Calculated properties

Calculations on a (100)-oriented TeSeO surface (P2_1/m) (terminated by Se over O, from the bulk band edges) with r²SCAN+rVV10 yield an E_vac − E_VBM of 5.81 eV. Calculations on C incorporated on the Bi sublattice (C_Bi) in BaMg5Bi4 (P-3m1) (2d site at (1/3, 2/3, 0.4), at the chemical potential limit minimizing the defect formation energy) with r²SCAN+rVV10 with HSE06 band edges yield an E_form at the VBM (q = 0) of 2.32 eV and an E_form at the VBM (q = -1) of 2.33 eV. With HSE06, we obtain for a zirconium–oxygen divacancy (Va_Zr–Va_O) in monoclinic zirconium dioxide (P2_1/c) (remark: the host may rearrange around v_O–v_Zr(+2); a lower state of v_O–v_Zr(+2) may be missing; shallow levels aren't counted) a highest stable q of 2 e. With r2SCAN, we obtain for a (001)-oriented Mg6GaGe2 surface (Immm) (terminated by Mg2Ge over Mg2Ga) an isotropic surface stress f (tensile positive) of 0.2 N/m. Calculations on Mn3O(PO4)3 (P21/m) with r2SCAN yield a magnetization M of 0.00 μB/atom. Calculations on a (001)-oriented SrYCuSe2S surface (Cmcm) (terminated by half a layer of SrCuS over Se, from the bulk band edges) with HSE06 yield an electron affinity χ of 3.25 eV. Calculations on Zr incorporated on the Tm sublattice (Zr_Tm) in thulium oxyiodide (P4/nmm) with r²SCAN+rVV10 with HSE06 band edges yield an emission linewidth at 300 K for hole capture by the 0 charge state of 0.51 eV. With r²SCAN+rVV10 with HSE06 band edges, we obtain for a vacant Ga site (Va_Ga) in ordered CuGaTe1.5S0.5 (C2) (remark: further charges may be stable) a number of unpaired electrons in the -2 charge state of 1 and a number of unpaired electrons in the -3 charge state of 0.00. With r²SCAN+rVV10, we obtain for a (0001)-oriented CsYbS2 surface (R-3m) (terminated by half a layer of Cs over S) an isotropic surface stress f (tensile positive) of 0.3 N/m. Calculations on the (100) surface of C3H4KN7O (P21) (ending in half a plane of N over N, K, half a plane of N and N) with r²SCAN+rVV10 yield an outward relaxation of surface N atoms relative to the slab center of 0.10 Å. Calculations on P incorporated on the Si sublattice (P_Si) in Sr3Ga3SbSi2O14 (P321) (Δμ at the growth limit of lowest defect ΔHf) with r²SCAN with HSE06 band edges (remark: further charges may be stable) yield an E_form at the VBM (q = +1) of -3.16 eV. With r²SCAN+rVV10, we obtain for a (001)-oriented K3NbS4 surface (Pnma) (terminated by S over 2 K) an outward relaxation of surface S atoms relative to the slab center of 0.15 Å.